{"compound": "amorphous HfO2 with 6.7 OH per nm²", "system": "reaction O-H* + Si2H6 → O-SiH2(SiH3)* + H2, 1.19 nm² cell", "method": "optB88-vdW//r2SCAN+rVV10", "remark": "not checked against measurements; one patch of a glass that a learned potential made", "ΔEr for forming the adsorbed products from the non-interacting reactants [eV]": -0.73, "reaction energy to the fully separated products, referenced to the separated reactants [eV]": -0.61, "desorption energy of the gaseous by-product [eV]": 0.12}